Calculated properties

We ran transition-state theory on r²SCAN+rVV10 on the reaction Si (adatom) + Al (top layer) → Si (top layer) + Al (adatom) (an adatom's exchange into the top layer) on clean (110) surface of AlAs (in-plane supercell area 1.36 nm²) (remark: not checked against measurements; a structure isn't fully relaxed) and found that its decadic logarithm of the kinetic constant for passing over the barrier, k in s⁻¹, at 400 °C is 2.6, its decadic logarithm of the kinetic constant for passing over the barrier, k in s⁻¹, at 550 °C is 4.5 and its decadic logarithm of the kinetic constant for passing over the barrier, k in s⁻¹, at 700 °C is 5.8.

When the etch step (*O)3SiF + HF(g) + H2O(g) → (*O)2SiF2 + *OH + H2O(g) (HF breaking the Si-O back bond, with H2O as the proton's relay) on α-cristobalite SiO2(101) with 4.9 single silanols per nm² (1.63 nm² cell) is calculated with transition-state theory on HSE06-D3(BJ)//r²SCAN+rVV10 (remark: r2SCAN+rVV10 missed its lab check on barriers; a lower path may exist; the products lie above the transition state), the log10 of the rate coefficient in s⁻¹ for crossing the activation barrier from the adsorbed state, 25 °C is -12.5, the log10 of the rate coefficient in s⁻¹ for crossing the activation barrier from the adsorbed state, 250 °C is -2.4 and the log10 of the rate coefficient in s⁻¹ for crossing the activation barrier from the adsorbed state, 600 °C is 3.0.

We ran transition-state theory on r²SCAN+rVV10 on the etch step (*N)2(*NH)SiH + HF(g) + H2O(g) → (*N)2SiHF···*NH2 + H2O(g) (HF adding across the Si-N back bond (to *NH), with H2O as the proton's relay) on NH2/NH-terminated β-Si3N4(0001) (6.0 NH2/nm², 6.0 NH/nm²) (A_cell = 1.50 nm²) (remark: this method missed its lab check on barriers; the products lie above the transition state) and found that its log₁₀[k(25 °C)/s⁻¹] for reaction from the adsorbed complex is 0.2, its log₁₀[k(250 °C)/s⁻¹] for reaction from the adsorbed complex is 5.2 and its log₁₀[k(600 °C)/s⁻¹] for reaction from the adsorbed complex is 7.9.

We ran transition-state theory on rev-vdW-DF2//r²SCAN+rVV10 on the reaction SiH2* → SiH* + H* (decomposition of an adsorbed fragment; the group's H moves to a surface Si atom that is two bonds from its site) bridging the two atoms of one dimer (Si and Si) on otherwise clean Si(001)-2×1, strained by +3.0% in its plane (2.51 nm² cell) (remark: r2SCAN+rVV10 missed its lab check on barriers; a bare dimer is flat rather than buckled in some state; on this stretched face a flat dimer may be lower; the path was followed in a higher electronic state) and found that its decadic logarithm of the kinetic constant for passing over the barrier, k in s⁻¹, at 400 °C is 5.4, its decadic logarithm of the kinetic constant for passing over the barrier, k in s⁻¹, at 600 °C is 7.2, its decadic logarithm of the kinetic constant for passing over the barrier, k in s⁻¹, at 800 °C is 8.3 and its decadic logarithm of the kinetic constant for passing over the barrier, k in s⁻¹, at 1000 °C is 9.0.

We ran transition-state theory on ωB97M-V//r²SCAN+rVV10 with a CCSD(T) cluster correction on the reaction SiH3* → SiH2* + H* (decomposition of an adsorbed fragment; the group's H moves to a surface C atom that is two bonds from its site) at two neighbouring top atoms (C-SiH3 and bare C) on otherwise H-covered 4H-SiC(000-1) (in-plane supercell area 0.98 nm²) (remark: r2SCAN+rVV10 missed its lab check on barriers) and found that its decadic logarithm of the kinetic constant for passing over the barrier, k in s⁻¹, at 1100 °C is 9.9, its decadic logarithm of the kinetic constant for passing over the barrier, k in s⁻¹, at 1350 °C is 10.4 and its decadic logarithm of the kinetic constant for passing over the barrier, k in s⁻¹, at 1600 °C is 10.7.

We ran transition-state theory on ωB97M-V//r²SCAN+rVV10 on the reaction O-Hf(NEtMe)3* + H2O → O-Hf(NEtMe)2(OH)* + HNEtMe (co-reactant's ligand exchange; following O-H* + Hf(NEtMe)4 → O-Hf(NEtMe)3* + HNEtMe; the grafted Hf is bonded to two O and one OH of the surface) on monoclinic ZrO2(001) with a bridging hydroxyl coverage of 7.5 OH/nm² (in-plane supercell area 1.07 nm²) (remark: r2SCAN+rVV10 missed its lab check on barriers; a higher saddle may lie on the way; the barrier may be largely the molecule's release from another site) and found that its lg(k/s⁻¹), adsorbed state → TS, at 400 °C is 6.3.

When the reaction O-H* + HfCp2Me2 → O-Hf(C5H5)2Me* + CH4 (first ligand exchange) on hydroxylated monoclinic HfO2(-111) with 2.3×10¹⁴ cm⁻² terminal and 2.3×10¹⁴ cm⁻² bridging OH groups (in-plane supercell area 1.31 nm²) is calculated with transition-state theory on ωB97M-V//r²SCAN+rVV10 (remark: r2SCAN+rVV10 missed its lab check on barriers), the lg(k/s⁻¹), adsorbed state → TS, at 100 °C is 7.1, the lg(k/s⁻¹), adsorbed state → TS, at 200 °C is 8.3, the lg(k/s⁻¹), adsorbed state → TS, at 300 °C is 9.1 and the lg(k/s⁻¹), adsorbed state → TS, at 400 °C is 9.6.

When the reaction Cl* + H* → HCl(g) (recombinative desorption; both atoms leave one Ge atom) with both atoms from the first of two neighbouring top atoms that aren't dimerised (GeH-Cl and GeH-H) on 2×1-reconstructed Ge(001), otherwise H-terminated (in-plane supercell area 2.56 nm²) is calculated with transition-state theory on r²SCAN+rVV10 (remark: this method missed its lab check on barriers), the decadic logarithm of the kinetic constant for passing over the barrier, k in s⁻¹, at 300 °C is -2.5, the decadic logarithm of the kinetic constant for passing over the barrier, k in s⁻¹, at 400 °C is -0.1 and the decadic logarithm of the kinetic constant for passing over the barrier, k in s⁻¹, at 500 °C is 1.8.

When the reaction H2O → OH* + H* (dissociative adsorption) on bare Ru(0001) (1.01 nm² cell) is calculated with transition-state theory on r²SCAN+rVV10 (remark: this method missed its lab check on barriers), the lg(k/s⁻¹), adsorbed state → TS, at 300 °C is 6.6 and the lg(k/s⁻¹), adsorbed state → TS, at 400 °C is 7.5.

We ran transition-state theory on ωB97M-V//r²SCAN+rVV10 on the reaction SiH3Cl(g) → SiH3* + Cl* (dissociative adsorption) at the two atoms of one dimer (bare Ge and bare Ge) on 2×1-reconstructed Si(001), otherwise H-terminated (in-plane supercell area 2.36 nm²) (remark: r2SCAN+rVV10 missed its lab check on barriers) and found that its lg(k/s⁻¹), adsorbed state → TS, at 800 °C is 9.5 and its lg(k/s⁻¹), adsorbed state → TS, at 1000 °C is 9.8.

When the etch step *Al + *NH2 + HF(g) + H2O(g) → *Al-F + H2O(g) + NH3(g) (HF turning NH2 into NH3, with H2O as the proton's relay) on AlN(10-10), with one NH2 on each top Al and one H on each top N (0.93 nm² cell) is calculated with transition-state theory on RPBE//r²SCAN+rVV10 (remark: not checked against measurements), the log10 of the rate constant of crossing the barrier in s⁻¹ (from an intermediate, 25 °C) is 3.6, the log10 of the rate constant of crossing the barrier in s⁻¹ (from an intermediate, 250 °C) is 7.5 and the log10 of the rate constant of crossing the barrier in s⁻¹ (from an intermediate, 600 °C) is 9.7.

We ran transition-state theory on HSE06-D3(BJ)//r²SCAN+rVV10 on the reaction Ga(C2H5)3(g) → Ga(C2H5)2* + C2H5* (dissociative adsorption) at the two atoms of one dimer (bare As and bare As) on clean GaAs(001) with the c(4×4)β reconstruction (dimer at the centre of its block, simulation cell of 1.28 nm²) (remark: r2SCAN+rVV10 missed its lab check on barriers) and found that its lg(k/s⁻¹), adsorbed state → TS, at 400 °C is 1.7, its lg(k/s⁻¹), adsorbed state → TS, at 550 °C is 3.6 and its lg(k/s⁻¹), adsorbed state → TS, at 700 °C is 4.9.

When the reaction CH3* + H* → CH4(g) (recombinative desorption) at the two atoms of one dimer (Ga-CH3 and P-H) on otherwise clean mixed-dimer GaP(001)-(2×4) surface (in-plane supercell area 2.36 nm²) is calculated with transition-state theory on ωB97M-V//r²SCAN+rVV10 (remark: r2SCAN+rVV10 missed its lab check on barriers; a higher saddle may lie on the way; the surface rearranged as it relaxed), the decadic logarithm of the kinetic constant for passing over the barrier, k in s⁻¹, at 400 °C is -0.5, the decadic logarithm of the kinetic constant for passing over the barrier, k in s⁻¹, at 550 °C is 1.9 and the decadic logarithm of the kinetic constant for passing over the barrier, k in s⁻¹, at 700 °C is 3.7.

We ran transition-state theory on RPBE//r²SCAN+rVV10 on the etch step *AlCl2 + *Cl → AlCl3(g) (the Al is an adatom, and takes Cl from the terrace) on RuAl(110) with 6.0 Cl per nm² on its terrace (1.00 nm² slab cell) (remark: not checked against measurements; its electronic state is in doubt; r2SCAN+rVV10's magnetism here may be an artefact; the products lie above the transition state) and found that its decimal logarithm of the rate constant for surmounting the barrier (s⁻¹) at T = 25 °C is 11.6, its decimal logarithm of the rate constant for surmounting the barrier (s⁻¹) at T = 250 °C is 12.1 and its decimal logarithm of the rate constant for surmounting the barrier (s⁻¹) at T = 600 °C is 12.4.

When the etch step *Al + *OH + HF(g) + H2O(g) → *Al-F + H2O(g) + H2O(g) (HF turning OH into H2O, with H2O as the proton's relay) on amorphous Al2O3 with an OH coverage of 7.2 nm⁻² (1.11 nm² slab cell) is calculated with transition-state theory on rev-vdW-DF2//r²SCAN+rVV10 (remark: not checked against measurements; a lower path may exist; one patch of a glass that a learned potential made; the products lie above the transition state; the surface is metastable, as it has a lower form), the log10 of the rate coefficient in s⁻¹ for crossing the activation barrier from the adsorbed state, 25 °C is 3.3, the log10 of the rate coefficient in s⁻¹ for crossing the activation barrier from the adsorbed state, 250 °C is 7.2 and the log10 of the rate coefficient in s⁻¹ for crossing the activation barrier from the adsorbed state, 600 °C is 9.3.

When the reaction O-H* + O-GaMe2* → (O)2GaMe* + CH4 (later ligand exchange; following O-H* + GaMe3 → O-GaMe2* + CH4; the grafted Ga is bonded to one O and one OH of the surface) on bixbyite In2O3(111) ALD starting surface with 3.4 bridging hydroxyls (OH) per nm² (in-plane supercell area 1.78 nm²) is calculated with transition-state theory on r²SCAN+rVV10 (remark: this method missed its lab check on barriers; a lower path may exist; may be largely strain), the decadic logarithm of the kinetic constant for passing over the barrier, k in s⁻¹, at 100 °C is -6.0, the decadic logarithm of the kinetic constant for passing over the barrier, k in s⁻¹, at 200 °C is -2.0, the decadic logarithm of the kinetic constant for passing over the barrier, k in s⁻¹, at 300 °C is 0.6 and the decadic logarithm of the kinetic constant for passing over the barrier, k in s⁻¹, at 400 °C is 2.4.

When the reaction AsH3(g) → AsH2* + H* (dissociative adsorption; AsH2 goes to the Si atom and H to the P atom) at the two atoms of one dimer (bare Si and bare P) on clean Si(001)-(2×1) (in-plane supercell area 2.36 nm²) is calculated with transition-state theory on HSE06-D3(BJ)//r²SCAN+rVV10 (remark: r2SCAN+rVV10 missed its lab check on barriers; its electronic state is in doubt; the adsorbed state is at another site), the lg(k/s⁻¹), adsorbed state → TS, at 400 °C is 5.5, the lg(k/s⁻¹), adsorbed state → TS, at 600 °C is 7.2, the lg(k/s⁻¹), adsorbed state → TS, at 800 °C is 8.3 and the lg(k/s⁻¹), adsorbed state → TS, at 1000 °C is 9.1.

When the reaction CH3* + H* → CH4(g) (recombinative desorption) at two bonded surface atoms (Sc-CH3 and N-H) on otherwise bare GaN(10-10) (in-plane supercell area 1.32 nm²) is calculated with transition-state theory on rev-vdW-DF2//r²SCAN+rVV10 (remark: r2SCAN+rVV10 missed its lab check on barriers), the decadic logarithm of the kinetic constant for passing over the barrier, k in s⁻¹, at 700 °C is 8.1, the decadic logarithm of the kinetic constant for passing over the barrier, k in s⁻¹, at 900 °C is 8.8 and the decadic logarithm of the kinetic constant for passing over the barrier, k in s⁻¹, at 1100 °C is 9.3.

When the etch step *AuF + *F → AuF2(g) (the Au is an adatom, and takes F from the terrace) on Au(111) with its terrace covered by 7.7 F per nm² (1.16 nm² slab cell) is calculated with transition-state theory on r²SCAN+rVV10 (remark: not checked against measurements; the initial surface has a lower form; the products lie above the transition state), the decimal logarithm of the rate constant for surmounting the barrier (s⁻¹) at T = 25 °C is 11.5, the decimal logarithm of the rate constant for surmounting the barrier (s⁻¹) at T = 250 °C is 11.9 and the decimal logarithm of the rate constant for surmounting the barrier (s⁻¹) at T = 600 °C is 12.2.

When the etch step *MoCl2 + *Cl → MoCl3(g) (the Mo is an adatom, and takes Cl from the terrace) on Mo(110) with its terrace covered by 5.4 Cl per nm² (1.12 nm² slab cell) is calculated with transition-state theory on rev-vdW-DF2//r²SCAN+rVV10 (remark: not checked against measurements; a structure isn't fully relaxed; the products lie above the transition state), the decimal logarithm of the rate constant for surmounting the barrier (s⁻¹) at T = 25 °C is -2.3, the decimal logarithm of the rate constant for surmounting the barrier (s⁻¹) at T = 250 °C is 4.4 and the decimal logarithm of the rate constant for surmounting the barrier (s⁻¹) at T = 600 °C is 7.9.

We ran transition-state theory on r²SCAN+rVV10 on the etch step *RhBr2 + *Br → RhBr3(g) (the Rh is an adatom, and takes Br from the terrace) on Rh(111) with 1.0 Br per nm² on its terrace (0.99 nm² cell) (remark: not checked against measurements; a higher saddle may lie on the way; r2SCAN+rVV10's magnetism here may be an artefact; the products lie above the transition state) and found that its decimal logarithm of the rate constant for surmounting the barrier (s⁻¹) at T = 25 °C is 6.3, its decimal logarithm of the rate constant for surmounting the barrier (s⁻¹) at T = 250 °C is 9.0 and its decimal logarithm of the rate constant for surmounting the barrier (s⁻¹) at T = 600 °C is 10.5.

We ran transition-state theory on r²SCAN+rVV10 on the ligand transfer F* + Si(CH3)4 → CH3* + SiF(CH3)3, which hands CH3 to a top Ca atom (originally bonded to 7 F) on (111) CaF2 (1.52 nm² slab cell) (remark: this method missed its lab check on barriers; a lower path may exist) and found that its log10 of the rate coefficient in s⁻¹ for crossing the activation barrier from the adsorbed state, 150 °C is -16.7, its log10 of the rate coefficient in s⁻¹ for crossing the activation barrier from the adsorbed state, 250 °C is -11.0 and its log10 of the rate coefficient in s⁻¹ for crossing the activation barrier from the adsorbed state, 350 °C is -7.2.

We ran transition-state theory on rev-vdW-DF2//r²SCAN+rVV10 on the reaction C-H* + HfCl4 → C-HfCl3* + HCl (ligand exchange on a hydrogen-ended surface) on diamond(111), with one H on each top C atom (in-plane supercell area 0.88 nm²) (remark: not checked against measurements) and found that its lg(k/s⁻¹), adsorbed state → TS, at 300 °C is -18.7 and its lg(k/s⁻¹), adsorbed state → TS, at 400 °C is -14.1.